Calculated properties

According to r2SCAN meta-GGA, LaAu3Ga3 (space group Pmmn) has an orbital-resolved DOS at EF for La 5d (eV⁻¹ per La atom) of 0.56, an orbital-resolved DOS at EF for La 4f (eV⁻¹ per La atom) of 0.088, an orbital-resolved DOS at EF for Au 5d (eV⁻¹ per Au atom) of 0.067, an orbital-resolved DOS at EF for Ga 4s (eV⁻¹ per Ga atom) of 0.051 and an orbital-resolved DOS at EF for Ga 4p (eV⁻¹ per Ga atom) of 0.28.
According to r²SCAN+rVV10, yttrium oxide bromide (space group R-3m) has a hole effective mass in the ab plane of 1.6 m0 and a mh* (∥ c) of 6.8 m0.
At the r2SCAN meta-GGA level, La2Ni4CuSi3 (space group P-4m2) shows a mean atomic volume of 16 Å³ per atom.
At the r²SCAN+U level, LiBaMnO3 (space group Cmcm) shows a Vzz(Li) of 0.048 ×10²¹ V/m², a ηQ(Li) of 0.71, a modulus of the lithium nuclear quadrupole coupling e²Qq/h of 0.047 MHz, a highest nuclear quadrupole resonance frequency of lithium of 0.025 MHz, a Vzz(Ba) of 19.3 ×10²¹ V/m² and a ηQ(Ba) of 0.09.
According to r2SCAN meta-GGA, Sr4AuN (space group I41/a) has an imaginary part of the dielectric constant due to interband transitions at 0.5 eV of 33, an imaginary part of the dielectric constant due to interband transitions at 0.75 eV of 29, an imaginary part of the dielectric constant due to interband transitions at 1 eV of 23, an imaginary part of the dielectric constant due to interband transitions at 1.25 eV of 8.6, an imaginary part of the dielectric constant due to interband transitions at 1.5 eV of 7.1 and an imaginary part of the dielectric constant due to interband transitions at 2 eV of 5.7.
At the HSE06 hybrid DFT level, Co3Se4O10Cl2 (space group C2/m) shows a calculated smallest direct gap of 4.30 eV.
According to r²SCAN+U, KAcCoO4 (space group P21/m) has a largest magnetic moment from the spin density integrated over an atomic sphere of 2.95 Bohr magnetons.
According to r²SCAN+rVV10, BaPd2Bi2 (space group I4/mmm) has a Vzz(Ba) of -3.03 ×10²¹ V/m², a ηQ(Ba) of 0.00, a modulus of the barium nuclear quadrupole coupling e²Qq/h of 17.3 MHz, a highest nuclear quadrupole resonance frequency of barium of 8.65 MHz, a Vzz(Pd) of 0.87 ×10²¹ V/m² and a ηQ(Pd) of 0.00.
At the r²SCAN shifted to the HSE06 gap level, KRh(SeO4)2 (space group R-3) shows a RI at 589 nm (polarization ⊥ c) of 1.93 and a nc(589 nm) of 1.89.
At the r2SCAN meta-GGA level, ordered Ta1.5Nb0.5GaC (space group P3m1) shows a maximum ρλ over the transport axes of 34.4 ×10⁻¹⁶ Ω m².
At the r2SCAN meta-GGA level, Ba2Pt4CuZn3 (space group P-4m2) shows a formation energy from the elements of -0.6 eV per atom.
According to r2SCAN meta-GGA, Ta14NbRh (space group Cmmm) has an electron occupation of the 5d subshell per tantalum atom of 4.0, an occupied Ta 5d band centre relative to EF of -1.83 eV, an electron occupation of the 4d subshell per niobium atom of 4.4, an occupied Nb 4d band centre relative to EF of -1.75 eV, an electron occupation of the 4d subshell per rhodium atom of 8.1 and an occupied Rh 4d band centre relative to EF of -3.29 eV.
At the r²SCAN+rVV10 level, the 119Sn Mössbauer spectrum of BaSn3S4 (space group Cmcm) shows a site-averaged isomer shift δIS (CaSnO3 or SnO2 reference) of 3.31 mm/s.
At the r2SCAN meta-GGA level, ordered Ti2Ge0.5Si0.5 (space group P4/mcc) shows a Re(ε) at 633 nm of 1.5 and an imaginary dielectric function ε2(633 nm) of 21.
According to r²SCAN+rVV10, K3PbPu3S8 (space group R-3m) has an electron occupation of the 3p subshell per potassium atom of 6.0, an occupied K 3p band centre relative to EF of -13.96 eV, an electron occupation of the 6s subshell per lead atom of 1.9, an occupied Pb 6s band centre relative to EF of -6.49 eV, an electron occupation of the 6p subshell per lead atom of 1.5 and an electron occupation of the 6d subshell per plutonium atom of 2.2.
At the r2SCAN meta-GGA level, RbGa(SeO4)2 (space group P-3) shows an electron occupation of the 4p subshell per selenium atom of 1.4, a normalized first moment of the occupied Se 4p projected density of states about the VBM of -5.17 eV, an electron occupation of the 2p subshell per oxygen atom of 4.9 and a normalized first moment of the occupied O 2p projected density of states about the VBM of -2.05 eV.
According to r2SCAN meta-GGA, ZrPt9Zn2 (space group P4/mmm) has an electronic density of states N(EF) with SO coupling of 0.73 per eV per atom and an E_coh with spin-orbit coupling of 5.18 eV per atom.
At the HSE06 hybrid DFT level, Ra2OsH6 (space group Fm-3m) shows a calculated energy gap of 2.9 eV.
At the r2SCAN meta-GGA level, Y4C2O (space group Imma) shows an electron occupation of the 4d subshell per yttrium atom of 1.8, an occupied Y 4d band centre relative to EF of -2.31 eV, an electron occupation of the 2p subshell per carbon atom of 3.4, an occupied C 2p band centre relative to EF of -1.63 eV, an electron occupation of the 2p subshell per oxygen atom of 5.0 and an occupied O 2p band centre relative to EF of -4.75 eV.
At the r2SCAN meta-GGA level, MgRh3In2 (space group P4/mmm) shows a minimum Mg–Rh interatomic distance of 2.73 angstrom and a minimum Rh–In interatomic distance of 2.73 angstrom.
According to r2SCAN meta-GGA, ScCo2B4 (space group Immm) has a CIELAB lightness L* of 77, a CIELAB a* of -3, a b* (CIELAB color) of 3 and a C*ab of 4.
At the r²SCAN+rVV10 level, CsGdS2 (space group P63/mmc) shows a normalized first moment of the occupied S 3p projected density of states about the VBM of -1.25 eV.
According to r²SCAN+rVV10, C4H14F5N2Sc (space group Ibam) has an effective mass of electrons of 4.70 m0.
According to r2SCAN meta-GGA, Zr2Ta3Fe (space group R-3m) has an orbital-resolved DOS at EF for Zr 4d (eV⁻¹ per Zr atom) of 0.54, an orbital-resolved DOS at EF for Ta 5d (eV⁻¹ per Ta atom) of 0.79 and an orbital-resolved DOS at EF for Fe 3d (eV⁻¹ per Fe atom) of 0.24.